DFT results

Calculations on neutral platinum on the scandium site in half-Heusler ScPtSb (No. 216) (24-atom simulation cell) with DFT (PBE) yield a mean radial shift ⟨Δr⟩ of the defect's first neighbours (negative if inward) of 0.048 angstrom and a maximum displacement of a host atom from its unrelaxed position of 0.048 angstrom.
With DFT (PBE), we obtain for a neutral Be vacancy (next to 4 Se) in CdBe4SSe4 (Imm2) (30-atom cell) a mean radial shift ⟨Δr⟩ of the defect's first neighbours (negative if inward) of 0.033 angstrom and a maximum displacement of a host atom from its unrelaxed position of 0.178 angstrom.
With DFT (PBEsol), we obtain for a neutral Sb-on-In antisite (next to 2 P and 2 Sb) in In4PSb3 (P-4m2) (32-atom cell) a mean radial shift ⟨Δr⟩ of the defect's first neighbours (negative if inward) of 0.098 angstrom and a maximum displacement of a host atom from its unrelaxed position of 0.151 angstrom.
With DFT (PBE), we obtain for neutral copper on the aluminum site in θ-Al2Cu (24-atom simulation cell) a mean radial shift ⟨Δr⟩ of the defect's first neighbours (negative if inward) of -0.025 angstrom and a maximum displacement of a host atom from its unrelaxed position of 0.117 angstrom.
With DFT (PBEsol), we obtain for a neutral oxygen vacancy defect (2-fold site) in CsRbPb2Sn2O7 (No. 143) (26-atom simulation cell) a mean radial shift ⟨Δr⟩ of the defect's first neighbours (negative if inward) of -0.500 angstrom and a maximum displacement of a host atom from its unrelaxed position of 0.509 angstrom.
Calculations on a neutral nitrogen vacancy defect (next to 4 Al) in GaAlNAs (No. 156) (32-atom simulation cell) with DFT (PBEsol) yield a mean radial shift ⟨Δr⟩ of the defect's first neighbours (negative if inward) of -0.041 angstrom and a maximum displacement of a host atom from its unrelaxed position of 0.599 angstrom.
With PBE+D3(BJ), we obtain for a neutral selenium vacancy defect (next to 3 Ta) in TaWSe4 (No. 187) (24-atom simulation cell) a mean radial shift ⟨Δr⟩ of the defect's first neighbours (negative if inward) of -0.113 angstrom and a maximum displacement of a host atom from its unrelaxed position of 0.143 angstrom.
With r2SCAN meta-GGA, we obtain for neutral germanium on the carbon site in Ge3C (No. 160) (28-atom simulation cell) a mean radial shift ⟨Δr⟩ of the defect's first neighbours (negative if inward) of 0.306 angstrom and a maximum displacement of a host atom from its unrelaxed position of 0.359 angstrom.
With DFT (PBEsol), we obtain for a neutral Ta vacancy in TaNb2N3 (R32) (under -1% of biaxial strain in the (0001) plane, 24-atom cell) a mean radial shift ⟨Δr⟩ of the defect's first neighbours (negative if inward) of 0.115 angstrom and a maximum displacement of a host atom from its unrelaxed position of 0.117 angstrom.
With DFT (PBEsol), we obtain for a neutral lanthanum vacancy defect in LaH2F (No. 191) (32-atom simulation cell) a mean radial shift ⟨Δr⟩ of the defect's first neighbours (negative if inward) of 0.061 angstrom and a maximum displacement of a host atom from its unrelaxed position of 0.170 angstrom.
With DFT (PBEsol), we obtain for a neutral single vacancy in Li (No. 229) (54-atom simulation cell) a mean radial shift ⟨Δr⟩ of the defect's first neighbours (negative if inward) of -0.194 angstrom and a maximum displacement of a host atom from its unrelaxed position of 0.194 angstrom.
Calculations on a neutral Ga vacancy (site 1 of 2) in Ga2AlAs3 (P3m1) (24-atom cell) with DFT (PBE) yield a mean radial shift ⟨Δr⟩ of the defect's first neighbours (negative if inward) of -0.172 angstrom and a maximum displacement of a host atom from its unrelaxed position of 0.196 angstrom.
With r2SCAN meta-GGA, we obtain for a neutral arsenic vacancy defect (site 2 of 2) in In7PAs6 (No. 146) (28-atom simulation cell) a mean radial shift ⟨Δr⟩ of the defect's first neighbours (negative if inward) of -0.215 angstrom and a maximum displacement of a host atom from its unrelaxed position of 0.715 angstrom.
With DFT (PBEsol), we obtain for a neutral arsenic vacancy defect in Mg3PAs (No. 25) (30-atom simulation cell) a mean radial shift ⟨Δr⟩ of the defect's first neighbours (negative if inward) of -0.028 angstrom and a maximum displacement of a host atom from its unrelaxed position of 0.114 angstrom.
With DFT (PBEsol), we obtain for a neutral oxygen vacancy defect (next to 4 Mg and 2 Zn) in ordered Mg0.75Zn0.25O (No. 65) (32-atom supercell under -1% (001) biaxial strain ({110} of the parent cubic lattice)) a mean radial shift ⟨Δr⟩ of the defect's first neighbours (negative if inward) of -0.049 angstrom and a maximum displacement of a host atom from its unrelaxed position of 0.283 angstrom.
With r2SCAN meta-GGA, we obtain for neutral sulfur on the selenium site in Hg3Zn2CdS3Se3 (No. 157) (36-atom simulation cell) a mean radial shift ⟨Δr⟩ of the defect's first neighbours (negative if inward) of -0.086 angstrom and a maximum displacement of a host atom from its unrelaxed position of 0.095 angstrom.
With DFT (PBEsol), we obtain for a neutral tin vacancy defect in ordered Sn0.2Si0.8C (No. 156) (40-atom simulation cell) a mean radial shift ⟨Δr⟩ of the defect's first neighbours (negative if inward) of -0.033 angstrom and a maximum displacement of a host atom from its unrelaxed position of 0.167 angstrom.
With DFT (PBE), we obtain for a neutral nitrogen vacancy defect (next to 4 Hf and 2 Zr) in ordered Hf0.5Zr0.5N (No. 2) (32-atom simulation cell) a mean radial shift ⟨Δr⟩ of the defect's first neighbours (negative if inward) of 0.041 angstrom and a maximum displacement of a host atom from its unrelaxed position of 0.061 angstrom.
With DFT (PBE), we obtain for a neutral Cd vacancy (next to 1 S and 3 Te) in Cd3SSeTe (P3m1) (24-atom cell) a mean radial shift ⟨Δr⟩ of the defect's first neighbours (negative if inward) of -0.278 angstrom and a maximum displacement of a host atom from its unrelaxed position of 0.330 angstrom.
With DFT (PBEsol), we obtain for a neutral molybdenum vacancy defect in ordered Mo0.5W0.5O3 (No. 99) (32-atom simulation cell) a mean radial shift ⟨Δr⟩ of the defect's first neighbours (negative if inward) of -0.397 angstrom and a maximum displacement of a host atom from its unrelaxed position of 1.690 angstrom.
Calculations on neutral aluminum on the scandium site in ScAl3O6 (No. 164) (40-atom simulation cell) with DFT (PBEsol) yield a mean radial shift ⟨Δr⟩ of the defect's first neighbours (negative if inward) of -0.131 angstrom and a maximum displacement of a host atom from its unrelaxed position of 0.135 angstrom.
Calculations on neutral aluminum on the cobalt site in CoRuAl2 (No. 225) (32-atom simulation cell) with DFT (PBE) yield a mean radial shift ⟨Δr⟩ of the defect's first neighbours (negative if inward) of 0.111 angstrom and a maximum displacement of a host atom from its unrelaxed position of 0.111 angstrom.
With r2SCAN meta-GGA, we obtain for a neutral Na vacancy in Na2ThF6 (P-62m) (27-atom cell) a mean radial shift ⟨Δr⟩ of the defect's first neighbours (negative if inward) of -0.053 angstrom and a maximum displacement of a host atom from its unrelaxed position of 0.588 angstrom.
Calculations on a neutral O vacancy (site 2 of 2) in BaYCu2O5 (P4/mmm) (36-atom cell) with DFT (PBE) yield a mean radial shift ⟨Δr⟩ of the defect's first neighbours (negative if inward) of 0.187 angstrom and a maximum displacement of a host atom from its unrelaxed position of 0.187 angstrom.